DFT results

According to transition-state theory on r²SCAN+rVV10, a single Cu adatom at an A-type step on Cu(111) (remark: this method missed its lab check on barriers; the prefactor is assumed, and may be tenfold off) has a step-down rate per path via exchange with a step-edge atom at 25 °C of 100000 s⁻¹, a step-down rate per path via exchange with a step-edge atom at 100 °C of 3e+06 s⁻¹, a step-down rate per path via exchange with a step-edge atom at 250 °C of 1.4e+08 s⁻¹ and a step-down rate per path via exchange with a step-edge atom at 400 °C of 1.2e+09 s⁻¹.

According to rev-vdW-DF2, the reaction Mo(CH2CHCH2)Cp(CO)2* + O* → Mo(CH2CHCH2)(CO)2* + cyclo[CH(O)CHCHCHCH]* on Mo(110) (remark: the saddle is only one stage's, and another may be higher; DFT didn't follow the whole path) has a d(Mo–C) at the transition state for the bond being cleaved of 2.97 Å, a transition-state C–O distance for the bond being formed of 1.45 Å, a ν‡ (magnitude of the imaginary frequency, fixed slab) of 66 cm⁻¹, a Q_ads^TS (Bader, net) of -3.36 e and a change in forward activation energy on including zero-point energy of -0.03 eV.

According to ωB97M-V/SMD//B3LYP-D4 with 12 explicit outer waters and a learned potential's vibrations, the aqueous conversion of [Bi(NH3)(OH)(H2O)4]²⁺ (octahedral, singlet) to [Bi(NH3)(OH)(H2O)4]²⁺ (pentagonal pyramidal, singlet) (remark: not checked against measurements; unsure by about 10 kJ/mol) has a ΔG⦵ at 25 °C of 26.0 kJ mol⁻¹.

According to r²SCAN, interstitial oxygen in amorphous indium gallium zinc oxide (In:Ga:Zn = 1:2:1) (site whose relaxed q = 0 state is a peroxy group, bonds in Å: first O to Ga 1.87 and Zn 2.22, second O to Zn 1.96 and In 2.15) (remark: a learned potential made the glass; not checked against measurements, and a related check on crystals missed; a single hole may be bound too weakly; one site in one model) has an E_c − ε(0/−1) of 0.56 eV, an E_c − ε(−1/−2) of 1.10 eV, an ε(0/−1) − E_v of 1.11 eV and an ε(−1/−2) − E_v of 0.58 eV.

At the BEEF-vdW on rev-vdW-DF2 geometries level, an ordered monolayer of the aminosilane C22H49NSi (O-H* + R-SiMe2(NMe2) → O-SiMe2R* + HNMe2, R = octadecyl) on hydroxylated (0001) surface of α-quartz SiO₂ (geminal silanols, 9.7 OH/nm²) (2-molecule cell, 2.44 molecules/nm²) (remark: not checked against measurements) shows a reaction energy per molecule relative to the uncoated surface and gas-phase molecules (negative = favorable) of -1.52 eV.

According to ωB97M-V//r²SCAN+rVV10, the etch reaction ZnF2(s) + HBr(g) → ZnFBr(g) + HF(g) of bulk ZnF2 (P42/mnm) (remark: only r2SCAN+rVV10 has a lab check's verdict) has a ΔE_rxn per atom removed (overall reaction) of 1.86 eV.

At the DD-PBE0 level, nitrogen incorporated in place of oxygen in the amorphous InGaZnO₄ network (O site originally coordinated by Ga (1.89 Å), two Zn (2.07 and 2.15 Å) and In (2.13 Å)) (remark: a learned potential made the glass; not checked against measurements, and a related check on crystals missed; a single hole may be bound too weakly; one site in one model) shows an E_c − ε(+1/0) of 1.07 eV, an E_c − ε(0/−1) of 1.01 eV, an ε(+1/0) − E_v of 2.36 eV and an ε(0/−1) − E_v of 2.42 eV.

At the r²SCAN+rVV10//rev-vdW-DF2 level, atomic Br adsorbed on Si-terminated C49-TiSi2(021) (axes a < c < b) (remark: the same calculation in rev-vdW-DF2 missed its lab check) shows an adsorption energy E_ads (negative = bound) of -3.40 eV and an energy of formation from HBr(g) and H₂(g) of -1.71 eV.

According to transition-state theory on r²SCAN+rVV10, the reaction Si-Si + H2O → Si-OH + H-Si of one molecule with one Si-Si bond in SiOₓ (amorphous, x = 1.5, cell formula Si₄₄O₆₆) (reaction at one typical bond 2.31 Å long, with 1 O and 3 Si around the attacked silicon and 3 O and 1 Si around the outgoing one, whose remaining bonds lie 105°, 111° and 116° from the reacting bond) (remark: not checked against measurements; the glass is a bond-switching model; other bonds change too; may be several orders of magnitude too high; no tunnelling or back reaction) has a log10 of the rate constant in s⁻¹ from the pre-reaction complex at 25 °C of -27.7 and a log10 of the number of reactions per bond per second at 25 °C when equilibrated with the gas at 1 bar of -27.7.

At the rev-vdW-DF2 level, adsorbed CH₂CHCHCH₂O on Ru(101̄1) shows a q_Bader(ads) of -0.91 e, a work function shift on adsorption at 1 adsorbate per 0.93 nm² of -0.88 eV and an upper end of the adsorbate's harmonic vibrational spectrum of 3036 cm⁻¹.

At the B2GP-PLYP-D3(BJ)//ωB97X-D3(BJ) level, the gas-phase dissociative ionization e⁻ + Pd(allyl)2 → Pd(allyl)⁺ + allyl + 2 e⁻ (remark: not checked against measurements) shows a 0 K thermochemical threshold energy of 9.42 eV.

At the HSE06 ΔSCF on r²SCAN geometries level, a Zn atom (neighbours O at 1.93, 2.08, 2.12 and 2.12 Å; H at 1.78 Å; nearest metal In at 3.08 Å; 1.78 Å from the defect) at an O vacancy holding two H (charge 0; as two H on metals; the missing O was bonded to 2 In and 2 Zn; nearest metals Zn at 1.9 Å, In at 2.2 Å, Zn at 2.5 Å, In at 2.5 Å and Zn at 3.0 Å) in a-In–Ga–Zn–O with cation ratio In:Ga:Zn = 3:1:1 (remark: not checked against measurements; a learned potential made the glass) shows a Zn 2p core-level shift (CLS) from the mean Zn binding energy in the pristine film of 0.51 eV.

According to r²SCAN on HSE06 geometries, the V_{O} defect in theta-alumina (charge -1, spin 1/2, on the O site with 3 Al at a mean 1.79 Å, about Cs symmetry, nucleus: Al with 3 O at 1.81 to 1.88 Å and 1 Al at 2.46 Å, 3.04 Å from the atom with the most spin, mean of 2 alike) has an aluminum-27 nuclear quadrupole coupling eQV_zz/h of -12.9 MHz and a spin density integrated over the atom's Voronoi cell of 0.186 electrons.

At the PBEsol ΔSCF on r²SCAN+rVV10 geometries level, a surface N atom (bonded to 2 H, and to C of the adsorbate; accepting an H bond from N; 1.5 Å above the adsorbate-free surface's top heavy atom) beside reacted butanal (turned into C4H10NO (with NH2 from the slab, on Si)) on NH₂- and NH-covered beta-phase Si₃N₄(0001) (6.0 and 6.0 per nm², respectively) (0.67 nm⁻² coverage) (remark: its lab check passed, but had no case like this; other products may be lower) shows a BE(N 1s) relative to E_vac of the surface prior to adsorption (single-line experimental calibration) of 403.57 eV and a N 1s binding energy shift relative to the substrate peak of 3.01 eV.

At the r²SCAN level, the hydrogen interstitial (H_i) in the vicinity of the SiO₂–4H-SiC(11̄00) interface (2.9 Å into the 4H-SiC from interface 1, bonded to 1 C + 1 Si at charge +1, bonded to 3 Si at charge -1) (remark: one site in one model; a metastable level in HSE06; its depth differs with its charge; the same calculation in HSE06 missed its lab check) shows an E_t − E_v (0/-1), 4H-SiC of 1.05 eV.

According to RPBE//rev-vdW-DF2, the reaction Me-amd* + O* → CH3NC(CH3)NCH2* + OH* on Rh(111) (Me-amd: N,N'-dimethylacetamidinate) has an activation barrier with respect to the separately adsorbed reactants of 1.42 eV.